Relaxed structures from a DFT study of CF2C(O)CC(CF3)O adsorbed on Al/Cu-terminated η2-CuAl(001) (axes b < c < a)

They can include metastable forms and reference structures, such as a clean host or a free molecule. Learned potentials proposed many of the starting structures, and made any amorphous part.

A slab (Al72C5Cu66F5O2), relaxed in rev-vdW-DF2 with the first 96 atoms held:
150
Lattice="12.7364 0 0 -3.9308 11.6078 0 0 0 30" pbc="T T F"
Al 2.988 1.012 6
Al 9.356 1.012 6
Cu 0.957 2.48 6.026
Cu 7.325 2.48 6.026
Al 1.677 4.881 6
Al 8.045 4.881 6
Cu -0.354 6.35 6.026
Cu 6.015 6.35 6.026
Al 0.367 8.75 6
Al 6.735 8.75 6
Cu -1.664 10.219 6.026
Cu 4.704 10.219 6.026
Al 0.236 0.08 6.053
Al 6.604 0.08 6.053
Al -1.074 3.949 6.053
Al 5.294 3.949 6.053
Al -2.385 7.819 6.053
Al 3.984 7.819 6.053
Cu 3.058 3.192 7.314
Cu 9.426 3.192 7.314
Cu 1.748 7.061 7.314
Cu 8.116 7.061 7.314
Cu 0.438 10.931 7.314
Cu 6.806 10.931 7.314
Cu 5.284 1.789 7.399
Cu 11.652 1.789 7.399
Cu 3.973 5.659 7.399
Cu 10.341 5.659 7.399
Cu 2.663 9.528 7.399
Cu 9.031 9.528 7.399
Al 0.909 2.464 8.638
Al 7.277 2.464 8.638
Al -0.401 6.334 8.638
Al 5.967 6.334 8.638
Al -1.711 10.203 8.638
Al 4.657 10.203 8.638
Al 3.487 1.181 8.86
Al 9.855 1.181 8.86
Al 2.177 5.05 8.86
Al 8.545 5.05 8.86
Al 0.866 8.919 8.86
Al 7.235 8.919 8.86
Al 4.754 3.767 9.083
Al 11.123 3.767 9.083
Al 3.444 7.636 9.083
Al 9.812 7.636 9.083
Al 2.134 11.505 9.083
Al 8.502 11.505 9.083
Cu 1.69 0.572 10.321
Cu 8.059 0.572 10.321
Cu 0.38 4.442 10.321
Cu 6.748 4.442 10.321
Cu -0.93 8.311 10.321
Cu 5.438 8.311 10.321
Cu 2.605 3.039 10.406
Cu 8.974 3.039 10.406
Cu 1.295 6.908 10.406
Cu 7.663 6.908 10.406
Cu -0.015 10.777 10.406
Cu 6.353 10.777 10.406
Al 3.986 1.35 11.72
Al 10.354 1.35 11.72
Al 0.37 2.282 11.668
Al 6.738 2.282 11.668
Cu 4.707 3.75 11.694
Cu 11.075 3.75 11.694
Al 2.676 5.219 11.72
Al 9.044 5.219 11.72
Al -0.941 6.151 11.668
Al 5.427 6.151 11.668
Cu 3.397 7.62 11.694
Cu 9.765 7.62 11.694
Al 1.366 9.088 11.72
Al 7.734 9.088 11.72
Al -2.251 10.02 11.668
Al 4.117 10.02 11.668
Cu 2.086 11.489 11.694
Cu 8.455 11.489 11.694
Cu 1.75 0.593 12.982
Cu 8.119 0.593 12.982
Cu 0.44 4.462 12.982
Cu 6.808 4.462 12.982
Cu -0.87 8.331 12.982
Cu 5.498 8.331 12.982
Cu 2.666 3.059 13.067
Cu 9.034 3.059 13.067
Cu 1.355 6.928 13.067
Cu 7.723 6.928 13.067
Cu 0.045 10.798 13.067
Cu 6.413 10.798 13.067
Al 4.659 3.734 14.305
Al 11.028 3.734 14.305
Al 3.349 7.604 14.305
Al 9.717 7.604 14.305
Al 2.039 11.473 14.305
Al 8.407 11.473 14.305
Al 0.846 2.437 14.549
Al 7.227 2.429 14.546
Al -0.453 6.313 14.545
Al 5.947 6.278 14.559
Al -1.779 10.184 14.552
Al 4.613 10.217 14.55
Al 9.822 1.191 14.732
Al 7.222 8.937 14.71
Al 3.419 1.16 14.779
Al 2.134 5.031 14.768
Al 8.512 5.005 14.756
Al 0.817 8.904 14.762
Cu 5.034 8.149 15.922
Cu 5.439 1.835 16.068
Cu 11.834 1.809 16.113
Cu 6.3 4.266 16.142
Cu 10.511 5.704 16.072
Cu 4.135 5.757 16.09
Cu 2.849 9.55 16.061
Cu 9.184 9.612 16.103
Cu 1.217 0.41 16.216
Cu 7.586 0.398 16.178
Cu -0.058 4.297 16.164
Cu -1.384 8.143 16.176
Al 10.38 3.49 17.147
Al 9.02 7.363 17.147
Cu 7.055 8.823 17.136
Cu 9.711 1.098 17.198
Al 4.034 3.536 17.171
Al 1.41 11.234 17.168
Cu 3.35 1.133 17.293
Al 1.362 2.636 17.315
Al 7.718 2.594 17.317
Cu 2.073 5.047 17.287
Cu 8.403 4.98 17.256
Al 0.126 6.509 17.287
Cu 0.767 8.856 17.268
Al -1.263 10.334 17.315
Al 6.329 6.395 17.44
Al 5.078 10.33 17.352
Al 2.943 7.494 17.528
Al 7.817 11.254 17.466
O 3.883 8.048 19.004
C 5.907 9.293 18.978
C 5.15 8.112 19.313
O 7.678 10.88 19.288
C 5.819 6.811 19.48
C 6.841 9.991 19.742
F 5.029 5.845 20.055
F 6.996 6.871 20.195
C 6.912 9.878 21.273
F 8.123 9.409 21.654
F 5.969 9.059 21.778
F 6.744 11.097 21.836

A slab (Al72C5Cu66F5O2), relaxed in rev-vdW-DF2 with the first 96 atoms held:
150
Lattice="12.7364 0 0 -3.9308 11.6078 0 0 0 30" pbc="T T F"
Al 2.988 1.012 6
Al 9.356 1.012 6
Cu 0.957 2.48 6.026
Cu 7.325 2.48 6.026
Al 1.677 4.881 6
Al 8.045 4.881 6
Cu -0.354 6.35 6.026
Cu 6.015 6.35 6.026
Al 0.367 8.75 6
Al 6.735 8.75 6
Cu -1.664 10.219 6.026
Cu 4.704 10.219 6.026
Al 0.236 0.08 6.053
Al 6.604 0.08 6.053
Al -1.074 3.949 6.053
Al 5.294 3.949 6.053
Al -2.385 7.819 6.053
Al 3.984 7.819 6.053
Cu 3.058 3.192 7.314
Cu 9.426 3.192 7.314
Cu 1.748 7.061 7.314
Cu 8.116 7.061 7.314
Cu 0.438 10.931 7.314
Cu 6.806 10.931 7.314
Cu 5.284 1.789 7.399
Cu 11.652 1.789 7.399
Cu 3.973 5.659 7.399
Cu 10.341 5.659 7.399
Cu 2.663 9.528 7.399
Cu 9.031 9.528 7.399
Al 0.909 2.464 8.638
Al 7.277 2.464 8.638
Al -0.401 6.334 8.638
Al 5.967 6.334 8.638
Al -1.711 10.203 8.638
Al 4.657 10.203 8.638
Al 3.487 1.181 8.86
Al 9.855 1.181 8.86
Al 2.177 5.05 8.86
Al 8.545 5.05 8.86
Al 0.866 8.919 8.86
Al 7.235 8.919 8.86
Al 4.754 3.767 9.083
Al 11.123 3.767 9.083
Al 3.444 7.636 9.083
Al 9.812 7.636 9.083
Al 2.134 11.505 9.083
Al 8.502 11.505 9.083
Cu 1.69 0.572 10.321
Cu 8.059 0.572 10.321
Cu 0.38 4.442 10.321
Cu 6.748 4.442 10.321
Cu -0.93 8.311 10.321
Cu 5.438 8.311 10.321
Cu 2.605 3.039 10.406
Cu 8.974 3.039 10.406
Cu 1.295 6.908 10.406
Cu 7.663 6.908 10.406
Cu -0.015 10.777 10.406
Cu 6.353 10.777 10.406
Al 3.986 1.35 11.72
Al 10.354 1.35 11.72
Al 0.37 2.282 11.668
Al 6.738 2.282 11.668
Cu 4.707 3.75 11.694
Cu 11.075 3.75 11.694
Al 2.676 5.219 11.72
Al 9.044 5.219 11.72
Al -0.941 6.151 11.668
Al 5.427 6.151 11.668
Cu 3.397 7.62 11.694
Cu 9.765 7.62 11.694
Al 1.366 9.088 11.72
Al 7.734 9.088 11.72
Al -2.251 10.02 11.668
Al 4.117 10.02 11.668
Cu 2.086 11.489 11.694
Cu 8.455 11.489 11.694
Cu 1.75 0.593 12.982
Cu 8.119 0.593 12.982
Cu 0.44 4.462 12.982
Cu 6.808 4.462 12.982
Cu -0.87 8.331 12.982
Cu 5.498 8.331 12.982
Cu 2.666 3.059 13.067
Cu 9.034 3.059 13.067
Cu 1.355 6.928 13.067
Cu 7.723 6.928 13.067
Cu 0.045 10.798 13.067
Cu 6.413 10.798 13.067
Al 4.659 3.734 14.305
Al 11.028 3.734 14.305
Al 3.349 7.604 14.305
Al 9.717 7.604 14.305
Al 2.039 11.473 14.305
Al 8.407 11.473 14.305
Al -0.457 6.31 14.542
Al -1.771 10.174 14.548
Al 0.852 2.445 14.558
Al 7.29 2.428 14.592
Al 5.933 6.365 14.565
Al 4.578 10.202 14.553
Al 3.414 1.155 14.748
Al 2.127 5.035 14.735
Al 8.557 5.044 14.695
Al 7.189 8.946 14.749
Al 9.793 1.136 14.803
Al 0.82 8.904 14.775
Cu 6.37 4.343 15.907
Cu 5.411 1.844 15.966
Cu 4.13 5.693 15.998
Cu 11.785 1.851 16.095
Cu 10.518 5.713 16.074
Cu 5.003 8.15 16.097
Cu 2.845 9.533 16.119
Cu 9.193 9.578 16.093
Cu 1.222 0.416 16.188
Cu 7.549 0.461 16.244
Cu -0.05 4.274 16.172
Cu -1.373 8.137 16.188
Al 8.993 7.343 17.148
Al 1.399 11.256 17.15
Al 7.687 11.256 17.144
Al 10.321 3.522 17.168
Cu 2.148 4.928 17.232
Cu 8.377 4.976 17.184
Cu 3.375 1.168 17.259
Cu 9.594 1.195 17.333
Al 1.414 2.617 17.311
Al 0.193 6.474 17.257
Cu 0.773 8.842 17.29
Cu 7.058 8.856 17.255
Al 5.048 10.338 17.324
Al -1.238 10.351 17.296
Al 4.361 3.573 17.473
Al 6.258 6.418 17.504
Al 2.935 7.389 17.536
Al 7.325 2.708 17.57
O 5.803 3.309 18.757
C 5.405 5.662 19.158
O 3.636 7.253 19.188
C 6.074 4.427 19.573
C 4.296 6.225 19.715
C 7.025 4.301 20.509
F 2.306 5.336 20.646
F 7.683 3.165 20.762
C 3.575 5.728 20.968
F 7.404 5.275 21.326
F 4.171 4.674 21.565
F 3.465 6.713 21.889

A slab (Al72C5Cu66F5O2), relaxed in rev-vdW-DF2 with the first 96 atoms held:
150
Lattice="12.7364 0 0 -3.9308 11.6078 0 0 0 30" pbc="T T F"
Al 2.988 1.012 6
Al 9.356 1.012 6
Cu 0.957 2.48 6.026
Cu 7.325 2.48 6.026
Al 1.677 4.881 6
Al 8.045 4.881 6
Cu -0.354 6.35 6.026
Cu 6.015 6.35 6.026
Al 0.367 8.75 6
Al 6.735 8.75 6
Cu -1.664 10.219 6.026
Cu 4.704 10.219 6.026
Al 0.236 0.08 6.053
Al 6.604 0.08 6.053
Al -1.074 3.949 6.053
Al 5.294 3.949 6.053
Al -2.385 7.819 6.053
Al 3.984 7.819 6.053
Cu 3.058 3.192 7.314
Cu 9.426 3.192 7.314
Cu 1.748 7.061 7.314
Cu 8.116 7.061 7.314
Cu 0.438 10.931 7.314
Cu 6.806 10.931 7.314
Cu 5.284 1.789 7.399
Cu 11.652 1.789 7.399
Cu 3.973 5.659 7.399
Cu 10.341 5.659 7.399
Cu 2.663 9.528 7.399
Cu 9.031 9.528 7.399
Al 0.909 2.464 8.638
Al 7.277 2.464 8.638
Al -0.401 6.334 8.638
Al 5.967 6.334 8.638
Al -1.711 10.203 8.638
Al 4.657 10.203 8.638
Al 3.487 1.181 8.86
Al 9.855 1.181 8.86
Al 2.177 5.05 8.86
Al 8.545 5.05 8.86
Al 0.866 8.919 8.86
Al 7.235 8.919 8.86
Al 4.754 3.767 9.083
Al 11.123 3.767 9.083
Al 3.444 7.636 9.083
Al 9.812 7.636 9.083
Al 2.134 11.505 9.083
Al 8.502 11.505 9.083
Cu 1.69 0.572 10.321
Cu 8.059 0.572 10.321
Cu 0.38 4.442 10.321
Cu 6.748 4.442 10.321
Cu -0.93 8.311 10.321
Cu 5.438 8.311 10.321
Cu 2.605 3.039 10.406
Cu 8.974 3.039 10.406
Cu 1.295 6.908 10.406
Cu 7.663 6.908 10.406
Cu -0.015 10.777 10.406
Cu 6.353 10.777 10.406
Al 3.986 1.35 11.72
Al 10.354 1.35 11.72
Al 0.37 2.282 11.668
Al 6.738 2.282 11.668
Cu 4.707 3.75 11.694
Cu 11.075 3.75 11.694
Al 2.676 5.219 11.72
Al 9.044 5.219 11.72
Al -0.941 6.151 11.668
Al 5.427 6.151 11.668
Cu 3.397 7.62 11.694
Cu 9.765 7.62 11.694
Al 1.366 9.088 11.72
Al 7.734 9.088 11.72
Al -2.251 10.02 11.668
Al 4.117 10.02 11.668
Cu 2.086 11.489 11.694
Cu 8.455 11.489 11.694
Cu 1.75 0.593 12.982
Cu 8.119 0.593 12.982
Cu 0.44 4.462 12.982
Cu 6.808 4.462 12.982
Cu -0.87 8.331 12.982
Cu 5.498 8.331 12.982
Cu 2.666 3.059 13.067
Cu 9.034 3.059 13.067
Cu 1.355 6.928 13.067
Cu 7.723 6.928 13.067
Cu 0.045 10.798 13.067
Cu 6.413 10.798 13.067
Al 4.659 3.734 14.305
Al 11.028 3.734 14.305
Al 3.349 7.604 14.305
Al 9.717 7.604 14.305
Al 2.039 11.473 14.305
Al 8.407 11.473 14.305
Al 0.861 2.448 14.546
Al 7.232 2.436 14.543
Al -0.464 6.312 14.55
Al 5.9 6.336 14.529
Al -1.763 10.184 14.54
Al 4.6 10.156 14.528
Al 9.837 1.146 14.733
Al 3.449 1.166 14.735
Al 2.128 5.039 14.761
Al 8.499 5.043 14.82
Al 0.817 8.898 14.764
Al 7.183 8.919 14.75
Cu 7.65 0.404 16.029
Cu 5.446 1.852 16.048
Cu 6.339 4.304 15.999
Cu 11.826 1.847 16.072
Cu 4.158 5.688 16.08
Cu 10.498 5.704 16.105
Cu 2.814 9.613 16.082
Cu 9.201 9.584 16.057
Cu 1.258 0.425 16.159
Cu -0.08 4.28 16.186
Cu -1.385 8.165 16.184
Cu 4.977 8.156 16.161
Al 9.026 7.364 17.132
Cu 9.733 1.095 17.231
Cu 3.401 1.159 17.224
Al 10.316 3.485 17.151
Al 2.732 7.392 17.163
Cu 7.088 8.883 17.243
Al 7.784 11.251 17.163
Al 1.447 2.638 17.277
Cu 2.06 5.005 17.26
Al 0.059 6.494 17.303
Cu 0.754 8.897 17.275
Al 5.07 10.348 17.311
Al -1.167 10.402 17.27
Al 7.672 2.47 17.392
Cu 8.319 4.959 17.419
Al 6.341 6.508 17.381
Al 4.177 3.573 17.48
Al 1.605 11.332 17.496
O 5.05 4.056 19.039
O 6.141 0.073 19.175
C 6.712 2.399 19.179
C 7.305 4.831 19.23
C 6.282 3.732 19.313
F 6.402 6.143 19.262
C 6.163 1.272 19.715
F 8.061 4.974 20.331
F 4.17 0.987 20.961
C 5.493 1.287 21.092
F 5.577 2.484 21.708
F 6.039 0.359 21.909

A slab (Al72C5Cu66F5O2), relaxed in rev-vdW-DF2 with the first 96 atoms held:
150
Lattice="12.7364 0 0 -3.9308 11.6078 0 0 0 30" pbc="T T F"
Al 2.988 1.012 6
Al 9.356 1.012 6
Cu 0.957 2.48 6.026
Cu 7.325 2.48 6.026
Al 1.677 4.881 6
Al 8.045 4.881 6
Cu -0.354 6.35 6.026
Cu 6.015 6.35 6.026
Al 0.367 8.75 6
Al 6.735 8.75 6
Cu -1.664 10.219 6.026
Cu 4.704 10.219 6.026
Al 0.236 0.08 6.053
Al 6.604 0.08 6.053
Al -1.074 3.949 6.053
Al 5.294 3.949 6.053
Al -2.385 7.819 6.053
Al 3.984 7.819 6.053
Cu 3.058 3.192 7.314
Cu 9.426 3.192 7.314
Cu 1.748 7.061 7.314
Cu 8.116 7.061 7.314
Cu 0.438 10.931 7.314
Cu 6.806 10.931 7.314
Cu 5.284 1.789 7.399
Cu 11.652 1.789 7.399
Cu 3.973 5.659 7.399
Cu 10.341 5.659 7.399
Cu 2.663 9.528 7.399
Cu 9.031 9.528 7.399
Al 0.909 2.464 8.638
Al 7.277 2.464 8.638
Al -0.401 6.334 8.638
Al 5.967 6.334 8.638
Al -1.711 10.203 8.638
Al 4.657 10.203 8.638
Al 3.487 1.181 8.86
Al 9.855 1.181 8.86
Al 2.177 5.05 8.86
Al 8.545 5.05 8.86
Al 0.866 8.919 8.86
Al 7.235 8.919 8.86
Al 4.754 3.767 9.083
Al 11.123 3.767 9.083
Al 3.444 7.636 9.083
Al 9.812 7.636 9.083
Al 2.134 11.505 9.083
Al 8.502 11.505 9.083
Cu 1.69 0.572 10.321
Cu 8.059 0.572 10.321
Cu 0.38 4.442 10.321
Cu 6.748 4.442 10.321
Cu -0.93 8.311 10.321
Cu 5.438 8.311 10.321
Cu 2.605 3.039 10.406
Cu 8.974 3.039 10.406
Cu 1.295 6.908 10.406
Cu 7.663 6.908 10.406
Cu -0.015 10.777 10.406
Cu 6.353 10.777 10.406
Al 3.986 1.35 11.72
Al 10.354 1.35 11.72
Al 0.37 2.282 11.668
Al 6.738 2.282 11.668
Cu 4.707 3.75 11.694
Cu 11.075 3.75 11.694
Al 2.676 5.219 11.72
Al 9.044 5.219 11.72
Al -0.941 6.151 11.668
Al 5.427 6.151 11.668
Cu 3.397 7.62 11.694
Cu 9.765 7.62 11.694
Al 1.366 9.088 11.72
Al 7.734 9.088 11.72
Al -2.251 10.02 11.668
Al 4.117 10.02 11.668
Cu 2.086 11.489 11.694
Cu 8.455 11.489 11.694
Cu 1.75 0.593 12.982
Cu 8.119 0.593 12.982
Cu 0.44 4.462 12.982
Cu 6.808 4.462 12.982
Cu -0.87 8.331 12.982
Cu 5.498 8.331 12.982
Cu 2.666 3.059 13.067
Cu 9.034 3.059 13.067
Cu 1.355 6.928 13.067
Cu 7.723 6.928 13.067
Cu 0.045 10.798 13.067
Cu 6.413 10.798 13.067
Al 4.659 3.734 14.305
Al 11.028 3.734 14.305
Al 3.349 7.604 14.305
Al 9.717 7.604 14.305
Al 2.039 11.473 14.305
Al 8.407 11.473 14.305
Al 7.216 2.454 14.541
Al 5.902 6.316 14.549
Al 0.899 2.501 14.594
Al -0.465 6.287 14.556
Al -1.722 10.156 14.565
Al 4.606 10.18 14.558
Al 3.493 1.19 14.693
Al 9.784 1.157 14.748
Al 0.845 8.869 14.748
Al 7.187 8.896 14.733
Al 2.1 5.048 14.806
Al 8.501 5.033 14.773
Cu 1.328 0.419 15.908
Cu 11.788 1.823 15.968
Cu 9.173 9.595 16
Cu 5.457 1.849 16.075
Cu 4.121 5.697 16.096
Cu 10.491 5.766 16.124
Cu -1.376 8.174 16.103
Cu 2.818 9.582 16.085
Cu 7.599 0.417 16.176
Cu -0.087 4.219 16.246
Cu 6.298 4.318 16.177
Cu 4.981 8.166 16.191
Al 10.389 3.517 17.149
Al 1.305 11.232 17.146
Cu 3.309 1.138 17.18
Al 3.964 3.474 17.162
Al 2.656 7.343 17.15
Cu 7.129 8.997 17.224
Cu 9.756 1.126 17.259
Al 7.741 2.634 17.291
Cu 1.981 4.887 17.337
Cu 8.427 5.055 17.291
Al -0.004 6.464 17.325
Al 6.528 6.58 17.263
Cu 0.692 8.856 17.254
Al 5.147 10.391 17.311
Al 9.253 7.522 17.54
Al -1.416 10.317 17.501
Al 8.065 11.416 17.48
Al 1.091 2.291 17.576
O 0.242 0.897 18.759
C -2.557 10.397 19.141
O 9.68 8.066 19.205
C 1.128 0.165 19.581
C -3.133 9.293 19.699
C 1.764 0.832 20.555
F 7.684 10.285 20.722
F 1.56 2.123 20.832
C 8.707 9.4 20.944
F 8.145 8.223 21.272
F 2.669 0.299 21.365
F 9.386 9.85 22.027
